Crystal, Space group, Theory, Formation energy [eV atom⁻¹]
LiMgPtGa, P-3m1, PBEsol, -0.63
Cs3K3Ba4Ta2O12, Cm, r²SCAN+rVV10, -2.57